Calculated properties

## 2H-WSe2, Re(W)
HSE06 hybrid DFT results
distance from the Re atom to its nearest neighbour, Se (charge 0): 2.47 Å
displacement of the Re atom from the lattice site (charge 0): 0.17 Å
distance from the Re atom to its nearest neighbour, Se (charge -1): 2.44 Å
displacement of the Re atom from the lattice site (charge -1): 0.33 Å